Calculated properties

- Hf2CSn MAX phase (P63/mmc, #194), B substituting for C (B_C), 1 in 8: r2SCAN lattice constant a 3.343 Å, lattice constant c 14.42 Å, mean distance from the doped site to its 6 nearest neighbours 2.308 Å, change in volume per atom 0.952 %
- Hf1 O4 Sn1 (Cmmm, #65), Bi substituting for Sn (Bi_Sn), under +1.6% of biaxial strain in the (100) plane ({110} on the underlying tetragonal axes), 1 in 4: PBE lattice constant a 6.915 Å, lattice constant b 7.008 Å, lattice constant c 3.274 Å, mean distance from the doped site to its 6 nearest neighbours 2.237 Å, change in volume per atom 1.559 %
- HfZrO4 (P21/m): PBEsol lattice constant a 6.286 Å, lattice constant b 3.576 Å, lattice constant c 6.288 Å
- Cd1 F6 Sn1 (R-3, #148), Ga substituting for Sn (Ga_Sn), under +3% of biaxial strain in the (0001) plane, 1 in 4: PBE lattice constant a 5.812 Å, lattice constant c 14.30 Å, mean distance from the doped site to its 6 nearest neighbours 1.921 Å, change in volume per atom -1.229 %